r2SCAN+rVV10 predicts that InBaO2Cl (P4mm) has a density of 5.08 g/cm³, an energy above competing phases of 217 meV/atom and a cohesive energy of 4.65 eV/atom.

r2SCAN meta-GGA gives Pd2CoGa (I4/mmm) a density of 10.31 g/cm³, an energy above competing phases of 144 meV/atom, a cohesive energy of 4.28 eV/atom and a states at Fermi level of 0.26 per eV per atom.

r2SCAN meta-GGA gives LiMg7Si3P (R3m) a density of 1.97 g/cm³ and a cohesive energy of 2.92 eV/atom.

r2SCAN+rVV10 predicts that BeK3F5 (Fm-3m) has a density of 2.43 g/cm³, an energy above competing phases of 62 meV/atom and a cohesive energy of 4.45 eV/atom.

r2SCAN meta-GGA gives Al6Rh7Sc4 (Im-3m) a density of 6.52 g/cm³, a cohesive energy of 5.35 eV/atom and a states at Fermi level of 0.568 per eV per atom.

DFT (PBE) predicts that LuCu5S4 (P21/m) has a density of 5.97 g/cm³, an energy above competing phases of 56 meV/atom and a cohesive energy of 3.97 eV/atom. In the lab, LuCu5S4 (hexagonal Cu5RTe4 type) shows a density of 5.6 g/cm³ (X-ray density).

DFT (PBE) gives PbPdLa (P-62m) a density of 9.83 g/cm³, a cohesive energy of 4.39 eV/atom and a states at Fermi level of 0.36 per eV per atom.

r2SCAN meta-GGA gives NiFeO5P (C2/c) a density of 4.33 g/cm³, an energy above competing phases of 14 meV/atom and a cohesive energy of 5.28 eV/atom.

r2SCAN+rVV10 gives LaCaPBr2 (P21/m) (nonmagnetic calculation) a density of 4.03 g/cm³ and a cohesive energy of 4.63 eV/atom.

DFT (PBE) gives CuK3Ge4 (Pmmn) a density of 3.24 g/cm³ and a cohesive energy of 2.84 eV/atom.

r2SCAN meta-GGA gives Ga3NiS6 (P1) a density of 3.57 g/cm³, an energy above competing phases of 119 meV/atom and a cohesive energy of 3.70 eV/atom.

r2SCAN meta-GGA predicts that RuAgF7 (Cm) has a density of 3.41 g/cm³, an energy above competing phases of 48 meV/atom and a cohesive energy of 3.41 eV/atom.

r2SCAN meta-GGA predicts that OsAlSr2O6 (Fm-3m) has a density of 7.04 g/cm³, an energy above competing phases of -58 meV/atom and a cohesive energy of 5.84 eV/atom.

r2SCAN meta-GGA predicts that Fe2SrP2 (I4/mmm) has a density of 4.90 g/cm³, a cohesive energy of 4.37 eV/atom and a states at Fermi level of 0.14 per eV per atom.

r2SCAN+rVV10 predicts that α-BeCl2 (Ibam) has a density of 2.04 g/cm³, an energy above competing phases of 16 meV/atom and a cohesive energy of 3.86 eV/atom. In experiments on it, the density is 1.89 g/cm³ (α' (metastable, orthorhombic body-centred, SiS2 type), X-ray). In experiments on BeCl2 (phase not stated), the cohesive energy is 3.66 eV per atom (heats of formation).

r2SCAN meta-GGA predicts that Au3K3As2 (R-3m) has a density of 6.44 g/cm³, an energy above competing phases of -56 meV/atom and a cohesive energy of 2.89 eV/atom.

r2SCAN+U predicts that Mn7O8 (I-4) has a density of 4.36 g/cm³ and an energy above competing phases of 184 meV/atom.

r2SCAN meta-GGA predicts that Y3KF10 (Fm-3m) has a density of 4.29 g/cm³, an energy above competing phases of -2 meV/atom and a cohesive energy of 5.87 eV/atom. Experimentally, it has a density of 4.28 g/cm³ (cubic, 300 K).

r2SCAN meta-GGA predicts that Hg5Na6O8 (C2/m) has a density of 6.94 g/cm³, an energy above competing phases of 21 meV/atom and a cohesive energy of 2.67 eV/atom.

r2SCAN meta-GGA gives Nb2BaO6 (P63/m) a density of 4.94 g/cm³, an energy above competing phases of 9 meV/atom and a cohesive energy of 6.66 eV/atom. When Nb2BaO6 (orthorhombic) is measured, the density is 5.44 g/cm³ (298 K).

DFT (PBEsol) predicts that Pt4ScSi (P4/mmm) has a density of 13.76 g/cm³ and a states at Fermi level of 0.28 per eV per atom.

DFT (PBE) predicts that Pa2Re (P6/mmm) has a density of 17.76 g/cm³, an energy above competing phases of 159 meV/atom, a cohesive energy of 7.18 eV/atom and a states at Fermi level of 1.74 per eV per atom.

r2SCAN+rVV10 predicts that Cr2TcO6 (P42/mnm) has a density of 5.51 g/cm³, an energy above competing phases of -33 meV/atom, a cohesive energy of 5.57 eV/atom and a states at Fermi level of 0.27 per eV per atom.

r2SCAN+rVV10 gives PtPb2I6 (P21/c) (nonmagnetic calculation) a density of 7.03 g/cm³ and a cohesive energy of 2.85 eV/atom.